* Tl2As2SnS6 [P-3]: PW91 enthalpy of formation -0.32 eV/atom
* PtAl2 [I4/mmm]: PBE+SOC DOS within ~0.2 eV of EF 0.245 states/eV per atom, mean Fermi velocity ⟨vF⟩ 9.296 10⁵ m/s